Calculated properties

Task: estimate the MACE-MPA-0 (machine-learned potential) result for tetragonal PdAuSn (space group I4mm, #107).
Answer: elastic constant C44 20.57 GPa and Poisson's ratio (Hill average) 0.405

Q: What does EAM (force field) give for tetragonal Fe₄Co₅ (space group I4/mmm, #139)?
A: The elastic constant C44 is 130.2 GPa, the Poisson's ratio (Hill average) is 0.344, the longitudinal speed of sound in a polycrystal is 5.736 km/s, the transverse speed of sound in a polycrystal is 2.799 km/s and the elastic Debye temperature is 417.0 K.

Task: estimate the SevenNet-l3i5 (machine-learned potential) result for rhombohedral Co₃GaIn₃ (space group R3̄m, #166).
Answer: elastic constant C44 32.80 GPa, highest zone-centre vibration of the computed cell 248.6 cm⁻¹, Poisson's ratio (Hill average) 0.366, longitudinal speed of sound in a polycrystal 4.386 km/s, transverse speed of sound in a polycrystal 2.014 km/s and elastic Debye temperature 266.3 K

Q: What does MACE-MPA-0 (machine-learned potential) give for trigonal LaSnSbO₆ (space group P312, #149)?
A: The elastic constant C44 is 50.36 GPa, the Poisson's ratio (Hill average) is 0.313, the longitudinal speed of sound in a polycrystal is 5.683 km/s, the transverse speed of sound in a polycrystal is 2.965 km/s and the elastic Debye temperature is 404.0 K.

Q: What does MACE-MPA-0 (machine-learned potential) give for rhombohedral Ca₄Ag₂Ga (space group R3̄m, #166)?
A: The elastic constant C44 is 16.85 GPa, the Poisson's ratio (Hill average) is 0.257, the longitudinal speed of sound in a polycrystal is 3.645 km/s, the transverse speed of sound in a polycrystal is 2.085 km/s and the elastic Debye temperature is 225.1 K.

Task: estimate the PET-MAD-S 1.6 (machine-learned potential) result for rhombohedral Rh₂AgSn₄ (space group R3̄m, #166).
Answer: elastic constant C44 36.23 GPa, Poisson's ratio (Hill average) 0.371, longitudinal speed of sound in a polycrystal 3.776 km/s, transverse speed of sound in a polycrystal 1.707 km/s and elastic Debye temperature 207.1 K

Q: What does PET-OMat-S (machine-learned potential) give for tetragonal HfZrCN (space group I4̄m2, #119)?
A: The elastic constant C44 is 149.5 GPa, the Poisson's ratio (Hill average) is 0.217, the longitudinal speed of sound in a polycrystal is 6.814 km/s, the transverse speed of sound in a polycrystal is 4.097 km/s and the elastic Debye temperature is 583.8 K.

As measured, PbMoO4 (I41/a) has a C44 of 26.4 GPa (wulfenite, single crystal, 298 K), a Poisson's ratio of 0.35, a longitudinal speed of sound of 3.74 km/s, a transverse speed of sound of 1.876 km/s (298 K, Hill average from single-crystal elastic constants, ultrasonic pulse) and a Debye temperature of 190 K (scheelite, from elastic constants).
Task: estimate the PET-OMat-S (machine-learned potential) result for wulfenite (PbMoO₄) (space group I4₁/a, #88).
Answer: elastic constant C44 22.66 GPa, Poisson's ratio (Hill average) 0.345, longitudinal speed of sound in a polycrystal 3.840 km/s, transverse speed of sound in a polycrystal 1.868 km/s and elastic Debye temperature 250.5 K

Q: What does PET-OMat-S (machine-learned potential) give for ZrPt6Ag (space group P4/mmm)?
A: The elastic constant C44 is 98.69 GPa and the Poisson's ratio (Hill average) is 0.341.

Task: estimate the MACE-MPA-0 (machine-learned potential) result for rhombohedral Y₈C₃N (space group R3̄m, #166).
Answer: elastic constant C44 10.04 GPa and Poisson's ratio (Hill average) 0.314

Task: estimate the MACE-MPA-0 (machine-learned potential) result for Zr6VGa2 (space group P-62m).
Answer: elastic constant C44 53.60 GPa, Poisson's ratio (Hill average) 0.334, longitudinal speed of sound in a polycrystal 4.475 km/s, transverse speed of sound in a polycrystal 2.233 km/s and elastic Debye temperature 273.5 K

Q: What does PET-OMat-S (machine-learned potential) give for tetragonal Sr₅MgIn₄ (space group P4/mmm, #123) (remark: doubtful: it relaxed to a cell whose proportions differ from the given one's by over 8%)?
A: The elastic constant C44 is 26.75 GPa and the Poisson's ratio (Hill average) is 0.218.